compound	symmetry	system	method	remark	surface energy per unit area [J/m²]	lab value
Cu	Fm-3m	(111) surface, 12.4 Å film	GGA-PBE	doubtful: it includes the strain energy of another functional's geometry	1.24	Cu (Fm-3m): mean surface energy = 1.78 J/m²
TaC	F-43m	(110) surface, 6.8 Å film	r2SCAN+rVV10	doubtful: it includes the strain energy of another functional's geometry	2.55	TaC (phase not stated): mean surface energy = 1.29 J/m² (1373 K)
ZnSiSb2	R3m	(11-20) surface, 10.7 Å film	r2SCAN+SOC	doubtful: it includes the strain energy of another functional's geometry	0.50	-
TaN	P-62m	(10-10) surface, 12.0 Å film	GGA-PBE	doubtful: it includes the strain energy of another functional's geometry	2.78	-
orthorhombic ZnSiN2	-	(010) surface, 9.5 Å film	GGA-PBE	-	1.92	-
NiAs-type SnCu	P63/mmc	(10-10) surface, 3.5 Å film	DFT-LDA	-	0.90	-
Te-I	-	(0001) surface, 15.9 Å film	PET-OMat-S (machine-learned potential)	-	0.37	-
WAlN2	P3m1	(11-20) surface, 4.5 Å film	SevenNet-0 (machine-learned potential)	-	1.14	-
CoAl	R-3m	(10-10) surface, 6.2 Å film	GGA-PBE	doubtful: it includes the strain energy of another functional's geometry	1.50	-
L10 PdPt	P4/mmm	(101) surface, 4.6 Å film	GGA-PBEsol	doubtful: it includes the strain energy of another functional's geometry	1.87	-
ZnGeN2	R3m	(11-20) surface, 9.7 Å film	vdW-DF2	doubtful: it includes the strain energy of another functional's geometry	1.15	-
Li2RhPtGa4	R-3m	(10-10) surface, 3.8 Å film	r²SCAN	-	1.03	-
HfTa2C3	I4/mmm	(110) surface, 4.5 Å film	GGA-PBE	doubtful: it includes the strain energy of another functional's geometry	1.83	-
hcp Ag	-	(10-10) surface, 9.9 Å film	PET-MAD-S 1.6 (machine-learned potential)	-	0.95	Ag (Fm-3m): mean surface energy = 1.14 J/m² (crystal-vapor)
Pt2Mo-type VNi2	Immm	(001) surface, 15.0 Å film	r²SCAN	doubtful: it includes the strain energy of another functional's geometry	2.97	-
VCo2NiSi2	P2_1/m	(010) surface, 5.3 Å film	MACE-MPA-0 (machine-learned potential)	-	2.35	-